First-principles data

Al3Zn2CoY3 (space group P-62m, #189) was studied in r²SCAN, where its mass per unit volume equals 5.097 g/cm³, its average nearest-neighbor distance ⟨dNN⟩ equals 2.707 Å, its lattice constant a equals 6.961 Å, its c lattice constant equals 4.173 Å and its ⟨dNN⟩ (Co site, 9-fold coordination) equals 2.670 Å.
Hg4STe3 (space group P-43m, #215) (-0.75% biaxial strain in the (001) plane) was studied in r²SCAN, where its mass per unit volume equals 7.667 g/cm³, its average nearest-neighbor distance ⟨dNN⟩ equals 2.702 Å, its shortest bond length from S to its first coordination sphere equals 2.624 Å, its longest S bond length in the first coordination shell equals 2.624 Å and its strain perpendicular to the (001) plane equals 1.083 %.
Within PBEsol, AlGdH6 (space group R-3m, #166) is found to have a mass per unit volume of 4.729 g/cm³, an average nearest-neighbor distance ⟨dNN⟩ of 1.794 Å, a lattice constant a of 6.213 Å, a c lattice constant of 5.996 Å and a ⟨dNN⟩ (Gd site, 12-fold coordination) of 2.285 Å.
SnSe (space group P-6m2, #187) was studied in PBEsol, where its mass per unit volume equals 6.317 g/cm³, its average nearest-neighbor distance ⟨dNN⟩ equals 2.987 Å, its lattice constant a equals 3.931 Å, its c lattice constant equals 3.883 Å and its ⟨dNN⟩ (Sn site, 6-fold coordination) equals 2.987 Å. In experiments on SnSe (Pnma), the density is 6.179 g/cm³ (273 K).
In4ScY3 (space group Im-3m, #229) was studied in r²SCAN, where its mass per unit volume equals 6.267 g/cm³, its average nearest-neighbor distance ⟨dNN⟩ equals 3.213 Å, its lattice constant a equals 7.420 Å and its ⟨dNN⟩ (In site, 8-fold coordination) equals 3.213 Å.
Ni4ZrHf (space group P-3m1, #164) was studied in r²SCAN, where its mass per unit volume equals 10.26 g/cm³, its average nearest-neighbor distance ⟨dNN⟩ equals 2.565 Å, its lattice constant a equals 4.861 Å, its c lattice constant equals 7.980 Å and its ⟨dNN⟩ (Ni site, 6-fold coordination) equals 2.434 Å.
Within PBEsol, MoLaO4 (space group I4_1/amd, #141) is found to have a mass per unit volume of 5.200 g/cm³, an average nearest-neighbor distance ⟨dNN⟩ of 1.927 Å, a lattice constant a of 7.500 Å, a c lattice constant of 6.787 Å and a ⟨dNN⟩ (La site, 8-fold coordination) of 2.500 Å.
AuCs5Cl4 (space group C2/m, #12) was studied in HSE06, where its mass per unit volume equals 3.701 g/cm³, its average nearest-neighbor distance ⟨dNN⟩ equals 3.515 Å, its lattice constant a equals 16.71 Å, its cell parameter along the b axis equals 5.019 Å, its c lattice constant equals 12.35 Å and its conventional unit-cell parameter β equals 119.6 degrees.
Within PBEsol, Ir6RhMn (space group Fmmm, #69) is found to have a mass per unit volume of 19.86 g/cm³, an average nearest-neighbor distance ⟨dNN⟩ of 2.657 Å, a lattice constant a of 5.380 Å, a cell parameter along the b axis of 7.594 Å, a c lattice constant of 10.73 Å and a ⟨dNN⟩ (Ir site, 12-fold coordination) of 2.688 Å.
SnYLa2Sb (space group Pmc2_1, #26) was studied in r²SCAN, where its mass per unit volume equals 6.284 g/cm³, its average nearest-neighbor distance ⟨dNN⟩ equals 3.206 Å, its lattice constant a equals 4.521 Å, its cell parameter along the b axis equals 8.425 Å, its c lattice constant equals 8.425 Å and its ⟨dNN⟩ (Sn site, 9-fold coordination) equals 3.350 Å.
Fe2O (space group P-3m1, #164) was studied in r²SCAN, where its mass per unit volume equals 6.743 g/cm³, its average nearest-neighbor distance ⟨dNN⟩ equals 2.091 Å, its lattice constant a equals 2.761 Å, its c lattice constant equals 4.764 Å and its ⟨dNN⟩ (Fe site, 3-fold coordination) equals 2.091 Å.
W2Nb5 (space group R-3m, #166) was studied in r²SCAN, where its mass per unit volume equals 11.40 g/cm³, its average nearest-neighbor distance ⟨dNN⟩ equals 2.768 Å, its lattice constant a equals 4.614 Å, its c lattice constant equals 19.72 Å and its ⟨dNN⟩ (Nb site, 8-fold coordination) equals 2.832 Å.
Cu6S3Se2Te (space group R3m, #160) was studied in r²SCAN, where its mass per unit volume equals 5.470 g/cm³, its average nearest-neighbor distance ⟨dNN⟩ equals 2.279 Å, its lattice constant a equals 3.743 Å, its c lattice constant equals 57.27 Å and its ⟨dNN⟩ (Cu site, 4-fold coordination) equals 2.333 Å.
Within r²SCAN, HfCu2AgSe4 (space group I-42m, #121) is found to have a mass per unit volume of 6.345 g/cm³, an average nearest-neighbor distance ⟨dNN⟩ of 2.457 Å, a lattice constant a of 5.718 Å, a c lattice constant of 11.68 Å and a ⟨dNN⟩ (Hf site, 4-fold coordination) of 2.523 Å.
TaBiSr2O6 (space group Amm2, #38) was studied in r²SCAN, where its mass per unit volume equals 4.732 g/cm³, its average nearest-neighbor distance ⟨dNN⟩ equals 2.034 Å, its lattice constant a equals 7.748 Å, its cell parameter along the b axis equals 6.144 Å, its c lattice constant equals 9.746 Å and its ⟨dNN⟩ (Sr site, 11-fold coordination) equals 3.239 Å.
Within r²SCAN, TiNb2Al (space group P42/mmc) is found to have a mass per unit volume of 6.308 g/cm³, an average nearest-neighbor distance ⟨dNN⟩ of 2.619 Å, a lattice constant a of 5.114 Å, a c lattice constant of 5.248 Å and a ⟨dNN⟩ (Al site, 12-fold coordination) of 2.884 Å.